Calculated properties

compound & space group & case & theory & remark & electron effective mass m* [m0] & experiment \\
\hline
LaTaO4 & Pmn21 & - & r2SCAN & - & 0.76 & - \\
copper diphosphide & P2$_{1}$/c, #14 & +2.4% strain along [010], no Poisson relaxation & LDA & - & 0.50 & - \\
Rh2O3 & R-3c & +1.5% biaxial strain in the (10-10) plane & PBE & - & 2.29 & - \\
Ag$_{2}$TaSbO$_{6}$ & R$\bar{3}$, #148 & shear strain of +3.6% between the [1$\bar{1}$00] and [0001] directions & PBE & doubtful & 0.29 & - \\
ScIn2GaO6 & R3 & - & PBEsol & - & 0.27 & - \\
NaLiSb2F12 & R-3m & - & RPBE & - & 1.15 & - \\
Tl3ClBr2 & P-6m2 & -2.4% biaxial strain in the (0001) plane & rSCAN & doubtful & 0.47 & - \\
LiBiI4 & Imma & - & r2SCAN & - & 0.39 & - \\
InB$_{7}$N$_{8}$ & Amm2, #38 & - & LDA & - & 0.60 & - \\
LiBiTi$_{2}$O$_{6}$ & Pmm2, #25 & ε_[100] = +1.2%, uniaxial & PBE & doubtful & 1.41 & - \\
AuGaS$_{2}$ & R$\bar{3}$m, #166 & - & PW91 & - & 0.25 & - \\
bismuth(III) oxybromide & P4/nmm, #129 & lattice fixed to that of BiOCl & PBE+D3(BJ) & - & 0.47 & - \\
alpha-SnCN$_{2}$H$_{5}$I$_{3}$ & Amm2, #38 & ε_[010] = +1.5%, uniaxial & mBJ & - & 0.26 & - \\
Sr$_{2}$TiPbO$_{6}$ & I4/m, #87 & - & PBEsol & - & 0.39 & - \\
Rb$_{2}$TaNbO$_{6}$ & P4/mmm, #123 & - & PBE & doubtful & 0.41 & - \\
Ca$_{2}$ZnH$_{6}$ & I4/mmm, #139 & - & r2SCAN & - & 0.47 & - \\
SnSSe & - & 2D slab, +0.8% equibiaxial in-plane strain & r²SCAN+rVV10 & doubtful: the differences between the cells may be largely numerical noise or rounding & 0.34 & - \\
CsRbGe2Cl6 & Pm & - & LDA & - & 1.14 & - \\
24R-carborundum & R3m, #160 & - & PBEsol & - & 0.45 & SiC (α, wurtzite, P63mc): electron mass = 0.6 m_e \\
MgCdTe$_{2}$ & P3m1, #156 & ε$_{biax}$ = +0.75% in the (0001) plane & r2SCAN & - & 0.15 & - \\
InGaS2 & P-6m2 & - & PBE & - & 0.16 & - \\
In$_{2}$TeSe & R3m, #160 & - & r2SCAN & - & 0.08 & - \\
Cs$_{2}$In$_{2}$Br$_{3}$F$_{3}$ & R3m, #160 & ε$_{biax}$ = +1.2% in the (0001) plane & PBE & - & 0.63 & - \\
PbSe & - & sheet, +1% uniaxial strain in its plane, at right angles to a shortest lattice vector & revPBE & - & 0.12 & - \\
monoclinic tungstia & P2$_{1}$/c, #14 & ε_[001] = +1.6%, uniaxial & PBE & doubtful: the cells may differ in a second way, such as a distortion that only some of them made, so their differences needn't come from the stated change & 0.40 & unstrained WO3 (P21/c): electron mass = 0.9 m_e (298 K, approximate value) \\
GeSnS$_{2}$Se$_{2}$ & - & 2D slab, +2.4% uniaxial strain along the shortest lattice vector & r2SCAN & - & 0.36 & - \\
Ti2Si3C5 & P3m1 & - & PBEsol & - & 0.80 & - \\
Cs2Se & P63/mmc & at 0.5 GPa & WC & - & 0.25 & - \\
montroydite (mercury monoxide) & Pnma, #62 & shear strain of +0.75% between the [001] and [100] directions & r²SCAN+D3(BJ) & doubtful & 1.06 & - \\
Ba$_{3}$HfSn$_{2}$O$_{9}$ & P4/mmm, #123 & - & LDA & - & 0.23 & - \\
KCrAs$_{2}$O$_{7}$ & C2, #5 & ε$_{biax}$ = -3% in the (001) plane & PBEsol & doubtful: the cells may differ in a second way, such as a distortion that only some of them made, so their differences needn't come from the stated change & 0.72 & - \\
fluorite CdF2 & Fm-3m & -4.5% uniaxial strain along [110] & PBEsol & - & 0.37 & unstrained CdF2 (Fm-3m): electron mass = 0.4 m_e \\